Simulation summary

Cd2 Hf1 [P63/mmc] by optB88-vdW → DOS within ~0.4 eV of EF 0.997 states/eV per atom